Simulation summary

With GGA-PBEsol, we obtain for vacancy-ordered double perovskite cesium hexachlorostannate(IV) (+1% biaxial strain in the (001) plane) a frequency of the lowest Γ-point optical mode (negative values denote imaginary frequencies) of 48.32 cm^-1.
As measured, unstrained ZnS (phase not stated) has an electron mass of 0.27 m_e (300 K, zincblende and wurtzite not distinguished). With GGA-PBEsol, we obtain for 18R-zinc(II) sulfide (+1% uniaxial strain along [0001], other dimensions held) an electron band mass of 0.17 m_e.